First-principles data

crystal	case	theory	remark	ω$_{harm}$ (intensity-weighted mean) [cm⁻¹]
α-cristobalite SiO2(101) with 4.9 single silanols per nm²	band of the symmetric C-H stretch of CH3 bonded to N (4 modes per cell) at the reacting site after the step O-SiMe3* + SiH(NMe2)3 → O-SiH(NMe2)2* + SiMe3(NMe2) (earlier: SiMe3(NMe2) binds at O-H and loses NMe2 as HNMe2), 1.6 nm² cell	rev-vdW-DF2	such values missed their lab check in r2SCAN+rVV10; the product may have lower forms	2886